Computed values

At the revTPSS level, a sheet of 2H-WSSe [P63mc] (2 layers) (remark: doubtful) shows an ionization energy of 4.4 eV.
At the r2SCAN level, the (010) hafnium zirconate surface [Pmmn] (film thickness 3.6 Å) shows an ionization energy of 6.4 eV.